Simulation summary

* orthorhombic SrUO₄ [Cmmm, orthorhombic], temperature: 300: Boltzmann equation in PBEsol mean lattice thermal conductivity at 300 K by the Boltzmann equation in PBEsol 7.58 W/(m K), lattice thermal conductivity in its worst direction at 300 K by the Boltzmann equation in PBEsol 4.29 W/(m K), ratio of the best direction's lattice thermal conductivity to the worst's at 300 K by the Boltzmann equation in PBEsol 2.93, mean width of the phonons, as a share of their frequency, at 300 K by the Boltzmann equation in PBEsol 3.0 %, share of the lattice thermal conductivity that is tunnelling between modes at 300 K by the Boltzmann equation in PBEsol 3 %
* tetragonal Th₂COCl₂ [P-4m2, tetragonal], temperature: 300: Boltzmann equation in PBEsol mean lattice thermal conductivity at 300 K by the Boltzmann equation in PBEsol 4.25 W/(m K)
* trigonal CeGaSbO₆ [P312, trigonal]: Boltzmann equation in PBEsol mean lattice thermal conductivity at 300 K by the Boltzmann equation in PBEsol 9.44 W/(m K)
* triclinic BiTaO₄ [P-1, triclinic], temperature: 300: Boltzmann equation in PBEsol mean lattice thermal conductivity at 300 K by the Boltzmann equation in PBEsol 2.20 W/(m K), lattice thermal conductivity in its worst direction at 300 K by the Boltzmann equation in PBEsol 1.81 W/(m K), ratio of the best direction's lattice thermal conductivity to the worst's at 300 K by the Boltzmann equation in PBEsol 1.45, mean width of the phonons, as a share of their frequency, at 300 K by the Boltzmann equation in PBEsol 4.2 %, share of the lattice thermal conductivity that is tunnelling between modes at 300 K by the Boltzmann equation in PBEsol 30 %
* orthorhombic SrNb₂S₄ [Imm2, orthorhombic], temperature: 300: Boltzmann equation in PBEsol mean lattice thermal conductivity at 300 K by the Boltzmann equation in PBEsol 10.00 W/(m K)
* cubic ZrOS: Boltzmann equation in PBEsol mean lattice thermal conductivity at 300 K by the Boltzmann equation in PBEsol 8.58 W/(m K)
* YZnAsO [P4/nmm], temperature: 300: Boltzmann equation in PBEsol mean lattice thermal conductivity at 300 K by the Boltzmann equation in PBEsol 4.90 W/(m K)
* Föppl-structure Li₂O₂, temperature: 300: Boltzmann equation in PBEsol mean lattice thermal conductivity at 300 K by the Boltzmann equation in PBEsol 5.69 W/(m K), lattice thermal conductivity in its worst direction at 300 K by the Boltzmann equation in PBEsol 4.78 W/(m K), ratio of the best direction's lattice thermal conductivity to the worst's at 300 K by the Boltzmann equation in PBEsol 1.29, mean width of the phonons, as a share of their frequency, at 300 K by the Boltzmann equation in PBEsol 4.8 %, share of the lattice thermal conductivity that is tunnelling between modes at 300 K by the Boltzmann equation in PBEsol 10 %